Simulation summary

Within DFT-PBEsol, Mg6TeS2Se3 [C2] is found to have a mean bond length between the Mg site and its 4 nearest neighbours of 2.567 angstrom.
CoNi₄Si₁₀ [I4/m, no. 87] (shear strain of +4.5% between the [001] and [100] directions) was studied in PET-OMat-S (machine-learned potential), where its elastic strain energy equals 5.068 meV/atom and its shear stress component equals 2.719 GPa.
Ti₂V₂Si₃Ge [Pmm2, no. 25] (+1.5% uniaxial strain parallel to [001]) was studied in PET-MAD-S 1.6 (machine-learned potential), where its average volume per atom equals 14.3 Å³ per atom.
ordered Bi₂Se₁.₅Te₁.₅ [Pm, no. 6] was studied in DFT-PBEsol, where its lattice constant a equals 11.75 angstrom, its unit-cell parameter b equals 4.219 angstrom, its unit-cell parameter c equals 12.39 angstrom, its density ρ equals 7.867 g/cm³, its average nearest-neighbor distance equals 2.870 angstrom and its conventional unit cell angle β equals 90.88 deg.
GaB₃P₄ [Amm2, no. 38] (Imm2 ordering) was studied in PET-OMat-S (machine-learned potential), where its configurational energy (P4̄3m ordering taken as zero) equals 4.213 meV/atom.
Within CHGNet 0.3.0 (machine-learned potential), BaSrMn₂O₆ [P6₃/mmc, no. 194] (biaxial ε∥ = +2%, (0001) plane) (remark: not the ground state) is found to have an elastic strain energy of 5.306 meV/atom and a direction-averaged in-plane stress σip (positive for tension) of 3.271 GPa.
Within DFT-PBE, MnFePtNi [Pmm2, no. 25] (biaxial ε∥ = -1.5%, (001) plane) is found to have an average volume per atom of 13.0 Å³ per atom.
Within PET-OMat-S (machine-learned potential), Zr₃Ti₄N₇ [Immm, no. 71] is found to have a compression modulus of 249 GPa.
Te-I (biaxial ε∥ = +1%, (0001) plane) was studied in hybrid DFT (HSE06), where its theoretical band gap equals 0.70 eV. In the lab, unstrained Te (hexagonal, P3121) shows a band gap of 0.33 eV.
Within PET-OMAD-S (machine-learned potential), SnCdSeTe [R3m, no. 160] is found to have a formation enthalpy of -0.36 eV atom⁻¹.
Within MACE-MPA-0+D3(BJ) (machine-learned potential), In₂GaAlO₆ [Cm, no. 8] is found to have an average volume per atom of 11.8 Å³ per atom.
Within PBE+D3(BJ), TiSnS₂Se₂ [P3m1, no. 156] is found to have a density ρ of 4.848 g/cm³, an average nearest-neighbor distance of 2.547 angstrom, a lattice constant a of 3.607 angstrom, a unit-cell parameter c of 11.81 angstrom and a mean bond length between the Ti site and its 6 nearest neighbours of 2.518 angstrom.
NbWCo₆ [P6̄m2, no. 187] (nonmagnetic calculation) was studied in DFT-PBE (remark: doubtful), where its density of states within about 0.2 eV of the Fermi energy equals 1.013 states/eV per atom.
CO₂ [P6₂22, no. 180] (under 9 GPa pressure) was studied in AM05 (remark: doubtful), where its electron effective mass equals 1.12 m₀.
Pb₂CdCl₆ [I4/mmm, no. 139] was studied in DFT-PBE, where its average volume per atom equals 28.3 Å³ per atom.
Within DFT (LDA), gray selenium (Se) is found to have a theoretical band gap of 0.37 eV. As measured, Se (P3221) has a band gap of 1.8 eV (298 K).
InGa₂ScN₄ [P3m1, no. 156] (+1% uniaxial strain parallel to [0001]) was studied in BLYP (remark: doubtful), where its average high-frequency dielectric constant equals 6.544.
Li₆MgF₈ [Fm3̄m, no. 225] was studied in HSE06@PBE, where its theoretical minimum vertical band gap equals 10.74 eV.
Ti₂MoN₃ [P3̄m1, no. 164] (under 3 GPa pressure) was studied in DFT-PBEsol, where its density of states within about 0.2 eV of the Fermi energy equals 0.497 states/eV per atom.
Ti₂PdZn [P4/mmm, no. 123] was studied in DFT-PBE, where its formation enthalpy equals -0.33 eV atom⁻¹.
Within DFT (r2SCAN), In₄Al₂N₄AsP [Cm, no. 8] (+2% uniaxial strain parallel to [010]) is found to have an elastic strain energy of 2.914 meV/atom and an axial stress under uniaxial loading (tensile positive) of 2.780 GPa.
Ti₂SO [Imm2, no. 44] (-1% uniaxial strain parallel to [100]) was studied in DFT-PBEsol, where its distance from O to its farthest first-shell neighbor equals 2.183 angstrom and its average transverse strain equals 0.291 %.
Within HSE06@PBE, ZrSn₃S₂Se₆ [P3m1, no. 156] is found to have a theoretical band gap of 1.20 eV.
Within HSE06@PBE, a free-standing 2D crystal of BiSbTe₃ (+1.5% in-plane biaxial strain) is found to have a VBM depth below vacuum of 5.41 eV.